When ZnSnVF6 (P-31c) is calculated with r²SCAN+U, the elastic modulus c11 is 114 GPa, the elastic modulus c12 is 71.9 GPa, the elastic modulus c13 is 62.9 GPa, the elastic modulus c33 is 73.3 GPa, the elastic modulus c44 is 30.2 GPa and the elastic modulus c15 is 8.0 GPa.
When Ag3MnCl2F6 (C2/m) is calculated with HSE06 hybrid DFT, the computed electronic band gap is 0.05 eV.
When Ti2ZnIn (I4/mmm) is calculated with r2SCAN meta-GGA, the average interband ε₂ between 800 and 2500 nm is 26.
When CuMnI4 (I-4) is calculated with HSE06 hybrid DFT, the maximum magnitude of the atomic-sphere moment μ(Mn) is 4.47 μ_B and the maximum magnitude of the atomic-sphere moment μ(Cu) is 0.38 μ_B.